{"formula": "pristine α-MoO₃(010)", "case": "ligand transfer O* + PF5 → O-PF4* + F*, which hands F to a top Mo atom (originally bonded to 6 O), 1.29 nm² cell", "xc": "HSE06-D3(BJ)//r2SCAN+rVV10", "remark": "not checked against measurements; the ligand ends on another atom; the slab may be too thin", "reaction energy (from the separated reactants to the product) [eV]": 0.70}
{"formula": "InAs (110) surface, otherwise clean", "case": "reaction In(CH3)2* → InCH3* + CH3* (decomposition of an adsorbed fragment; the group's CH3 moves to a surface In atom that is three or more bonds from its site, and its In atom bonds to a surface In atom that is bonded to its site) at two bonded surface atoms (In-CH3 and As-In(CH3)2), 1.57 nm² cell", "xc": "rev-vdW-DF2//r2SCAN+rVV10", "remark": "not checked against measurements", "reaction energy [eV]": 0.30, "reaction energy (to the product, at the best site found) [eV]": 0.12}
{"formula": "bond cleavage in adsorbed MoOBr₄ yielding MoBr₄* + O* on the Mo/Si termination of tetragonal MoSi₂(110)", "xc": "r2SCAN+rVV10//rev-vdW-DF2", "remark": "this method puts whole depositions too far uphill", "reaction energy (each species adsorbed separately) [eV]": -0.97}
{"formula": "SiO₂(101) surface in the α-cristobalite phase with a silanol number of 4.9 OH/nm² (single silanols)", "case": "etch step (*CH2)2(*O)SiF + CH3F(g) → (*CH2)2SiF2 + *OCH3 (CH3F breaking the Si-O back bond; CH2 in place of two of the site's O neighbours), 1.63 nm² cell", "xc": "r2SCAN+rVV10", "remark": "not checked against measurements", "reaction energy (from the separated reactants to the product) [eV]": 0.47}
{"formula": "the reaction SiH2SiH2* → 2 SiH2* on Si-terminated HfSi(210) (axes b < c < a)", "xc": "optB88-vdW//rev-vdW-DF2", "remark": "not checked against measurements", "reaction energy (each species adsorbed separately) [eV]": 0.18}
{"formula": "hydroxylated monoclinic ZrO₂(1̄11), with 4.5 bridging OH per nm²", "case": "reaction O-H* + Sn(NMe2)4 → O-Sn(NMe2)3* + HNMe2 (first ligand exchange), 1.33 nm² cell", "xc": "r2SCAN+rVV10", "remark": "not checked against measurements", "reaction energy (from the separated reactants to the separated products) [eV]": -1.80, "reaction energy (from the separated reactants to the separated products, at the best site found) [eV]": -2.75, "reaction energy (from the separated reactants to the adsorbed products, before desorption) [eV]": -2.34, "desorption energy of the gaseous product [eV]": 0.54}
{"formula": "SiH₄* dissociation into SiH₃* and H* on Si-terminated Mo₃Si(110) with 6.7 preadsorbed I atoms per nm²", "case": "1.35 nm² cell", "xc": "rev-vdW-DF2", "remark": "not checked against measurements; an adsorbed state may be short-lived", "reaction energy (each species adsorbed separately) [eV]": 0.30}
{"formula": "clean Si(001)-(2×1) apart from the reaction site", "case": "reaction Si2H5* → SiH(SiH3)* + H* (decomposition of an adsorbed fragment; the group's H moves to a surface Si atom that is two bonds from its site, and its Si atom bonds to a surface Si atom that is two bonds from its site) at the two atoms of one dimer (Si-Si2H5 and Si-H), 2.36 nm² cell", "xc": "HSE06-D3(BJ)//r2SCAN+rVV10", "remark": "not checked against measurements; a bare dimer is flat rather than buckled in some state; its electronic state is in doubt; other bonds change too; the reference surface relaxed to a lower form", "reaction energy [eV]": -0.44}
{"formula": "dissociation of adsorbed CHC into C2* and H* on the Ru/Si-terminated (110) surface of CsCl-type RuSi at an extra Si precoverage of 14.4 nm⁻²", "case": "0.97 nm² cell", "xc": "RPBE//rev-vdW-DF2", "remark": "not checked against measurements; an adsorbed state may be short-lived; the surface itself rearranges", "reaction energy (each species adsorbed separately) [eV]": 0.67}
{"formula": "reaction Ru(C2H5)Cp(CO)2* + O* → Ru(C2H5)(CO)2* + cyclo[CH(O)CHCHCHCH]* on Ru(10-11)", "xc": "RPBE//rev-vdW-DF2", "remark": "this method puts whole depositions too far uphill", "reaction energy (each species adsorbed separately) [eV]": -0.25}
{"formula": "the reaction SiH4* → SiH3* + H* on Mo(110) precovered with 2.3 acac per nm²", "case": "1.75 nm² cell, acac: acetylacetonate", "xc": "rev-vdW-DF2", "remark": "not checked against measurements; an adsorbed state may be short-lived; it may split as it lands; the layer has a lower arrangement that the search missed", "reaction energy (each species adsorbed separately) [eV]": -0.32}
{"formula": "amorphous ZrSiO₄ network", "case": "reaction Si-O + NH3 → Si-NH2 + H-O of one molecule with one Si-O bond, at one 1.64 Å bond picked for a low transition state, with the attacked Si bonded to 4 O, and the leaving O to 1 Si and 2 Zr at angles of 100° and 137° to the bond", "xc": "r2SCAN on r2SCAN+rVV10 geometries", "remark": "the same calculation in r2SCAN+rVV10 missed its lab check on reaction energies; a learned potential made the glass; other bonds change too; the search is unsure in glasses with a metal", "reaction energy (from the free gas and the empty glass, negative if favourable) [eV]": 0.09}